DFT results

r2SCAN predicts that interstitial O near the interface of orthorhombic Hf0.5Zr0.5O2(100) on amorphous SiO2 (1.3 Å into the amorphous SiO2 from interface 1, bonded to 1 O + 1 Si at charge 0, bonded to 1 Hf + 1 Si at charge -2) (remark: one site in one model; a metastable level in HSE06; the same calculation in HSE06 missed its lab check) has a (0/-1) charge transition level above the VBM of orthorhombic Hf0.5Zr0.5O2 of 1.76 eV and a (-1/-2) charge transition level above the VBM of orthorhombic Hf0.5Zr0.5O2 of 0.83 eV.